DFT results

SOGGA gives the (100) facet of Pd7Ni5 in C2/m (16.3 Å film) a density of states within about 0.2 eV of the Fermi level of 1.634 states/eV per atom, a spin polarisation near the Fermi level of -71.84 % and a largest spin moment on one atom of 0.890 μB.
r²SCAN+SOC gives the (11-20) facet of SrCa2Zn2Si2 in R-3m (10.4 Å film) (remark: doubtful: it includes the strain energy of another functional's geometry) a surface energy of 0.97 J/m2.
Experimentally, GaS (P63/mmc) has a formation enthalpy of -50 kcal/mol (298 K). r²SCAN gives GaS (gallium(II) sulfide) in Pnnm a formation energy of -0.73 eV/atom.
LDA gives a slab model of the (100) surface of Y8Ag2Ga (about 8 Å thick (on the ordered crystal's own axes), with Li for the outermost Ag) a density of states within about 0.2 eV of the Fermi level of 1.358 states/eV per atom.
TASK predicts that a neutral Yb vacancy in YbPd in Pm-3m (32-atom cell) has a density of states within about 0.4 eV of the Fermi level of 0.353 states/eV per atom.
r²SCAN+SOC predicts that a neutral missing silicon atom (V_Si) (site 1 of 2) in W3MoSi2C6 in P3m1 (48-atom cell) has a density of states within about 0.4 eV of the Fermi level of 0.410 states/eV per atom.
PBEsol predicts that a lanthanum dopant on a strontium site (La_Sr) (9-fold site) in Sr5Ag2In in Fmmm (1 in 20) has a density of states within about 0.4 eV of the Fermi level of 0.858 states/eV per atom.
r²SCAN gives Cd3ZnHg2O6 in C2/m (remark: doubtful: the cell and its end members may not have kept one structure) an energy of mixing from CdHgO2 and CdZnO2 in the R-3m structure of 57.33 meV/atom.
HSE06 gives the (100) surface of MnNi3 in I4/mmm (7.0 Å film) (remark: doubtful) a work function of 4.19 eV.
AM05 gives the (11-20) facet of Cd3Hg2Se5 in R3m (8.6 Å film) an ionization energy of 5.38 eV.
PBEsol predicts that a neutral manganese-on-cobalt antisite (Mn_Co) in MnFeCoNi in I-4m2 (32-atom cell) (remark: doubtful) has a density of states within about 0.4 eV of the Fermi level of 1.271 states/eV per atom, a spin polarisation near the Fermi level of 26.52 %, a net spin moment of the cell of 29.82 μB and a largest spin moment on one atom of 1.922 μB.
PBEsol gives a zinc dopant on an indium site (Zn_In) (site 1 of 2) in In3AlP4 in I-42m (1 in 12) a substitution energy of 0.69 eV.